Task: estimate the r²SCAN+rVV10 with HSE06 band edges result for P42/mnm MgF2(110) on I41/amd ScPO4(100).
Answer: ΔE_v (MgF₂ relative to ScPO₄) -1.64 eV and ΔE_c (MgF₂ relative to ScPO₄) 1.29 eV

Q: What does r2SCAN give for trigonal Nb₆Ga₃N₂ (P-31m)?
A: The shear modulus G is 42 GPa and the Young's modulus is 118 GPa.

Q: What does r²SCAN+rVV10 with HSE06 band edges give for F-43m BP(110) on R-3c LaAlO3(10-14)?
A: The ΔE_v (BP relative to LaAlO₃) is 3.50 eV and the ΔE_c (BP relative to LaAlO₃) is 0.203 eV.

Task: estimate the r²SCAN+rVV10 result for the NaF (100)/RbLuSe₂ (10-14) interface.
Answer: work of separation 0.451 J/m^2, shortest film–substrate distance 2.22 Å and interfacial dipole energy -1.61 eV

Task: estimate the r²SCAN+rVV10 with HSE06 band edges result for Fm-3m BaF2(110) on Pm-3m CsBr(110).
Answer: ΔE_v (BaF₂ relative to CsBr) -2.78 eV and ΔE_c (BaF₂ relative to CsBr) 0.493 eV

Q: What does r²SCAN+rVV10 with HSE06 band edges give for P63mc ZnO(10-10) on Pna21 CdP2(100), fit 3?
A: The ΔE_v (ZnO relative to CdP₂) is -1.75 eV and the ΔE_c (ZnO relative to CdP₂) is -1.34 eV.

Q: What does r²SCAN+rVV10 give for the LuPd (110)/Si₃Ge (112) [diamond structure (110)] interface?
A: The shortest film–substrate distance is 2.54 Å and the interfacial dipole energy is -1.38 eV.

Q: What does r²SCAN+rVV10 give for the KCl (110)/RbLaO₂ (0001) interface, coincidence cell 3?
A: The work of separation is 0.156 J/m^2, the shortest film–substrate distance is 3.25 Å and the interfacial dipole energy is 0.248 eV.